First-principles data

indium monosulfide (R3m, #160) was studied in PBE+D3(BJ), where its computed bandgap energy equals 0.8 eV. In experiments on InS (orthorhombic, Pnnm), the band gap is 2.07 eV (4.2 K).
A two-dimensional crystal of Cl4OSc4Si was studied in PBEsol, where its computed bandgap energy equals 0.0 eV.
NaCl-type barium oxide was studied in GW (G0W0@PBE), where its computed bandgap energy equals 3.1 eV. In the lab, BaO (Fm-3m) shows a band gap of 3.98 eV (NaCl structure, 2 K, direct, at X).
AuGaOS (P3m1, #156) was studied in PW91, where its computed bandgap energy equals 0.0 eV.